| Formula | System | Theory | Remark | ¹⁷⁷Hf A-tensor eigenvalue of smallest magnitude [MHz] | ¹⁷⁷Hf HFC principal value Aii (second largest in magnitude) [MHz] | ¹⁷⁷Hf A-tensor eigenvalue of largest magnitude [MHz] |
|---|---|---|---|---|---|---|
| m-hafnium(IV) oxide | defect pair of a Zr-for-Hf substitution and a Ta-for-Hf substitution, charge -1, spin 1, about C1 symmetry, nucleus: Hf with 7 O at 2.06 to 2.24 Å, 4.04 Å from the atom with the most spin | DFT-HSE06 | hardly checked against measurements for such a metal; the isotropic part lacks core polarization | 3.89 | 4.08 | 5.04 |